Calculated properties

Formula; Symmetry; Case; Functional; Remark; Interatomic distance of the most elongated Ni-Al neighbor pair at 25% strain in tension [Å]; Interatomic distance of the most elongated Ni-Al neighbor pair at 27.5% strain in tension [Å]
NiAl; Pm-3m; in tension along [110], other stresses relaxed; DFT-r2SCAN; past the first instability in r2SCAN; 2.851; 2.895